Calculated properties

Compound & Symmetry & System & Functional & Remark & Result \\
\hline
TiVP2S6 & - & freestanding sheet, strained -0.8% along both in-plane axes & DFT-PBE & doubtful & electronic DOS in a window of about ±0.2 eV centered on the Fermi energy 0.311 states/eV per atom; spin polarization ratio near the Fermi energy -99.83 %; largest local spin magnetic moment μ_spin 1.723 Bohr magnetons \\
monoclinic TiSn3O8 & P2 & - & DFT-PBE & - & volume 12.1 Å3/atom \\